Computed values

compound, space group, case, functional, remark, isotropic hyperfine coupling constant of ¹⁷⁷Hf [MHz], axial part (A∥ − A_iso)/2 of the ¹⁷⁷Hf hyperfine tensor [MHz]
monoclinic HfO2, P21/c, "Nb on Hf's site next to interstitial O, charge -2, spin 1/2, about C1 symmetry, nucleus: Hf with 8 O at 2.07 to 2.53 Å, 3.37 Å from the atom with the most spin", r²SCAN on HSE06 geometries, hardly checked against measurements for such a metal; the isotropic part lacks core polarization, 21.6, -0.42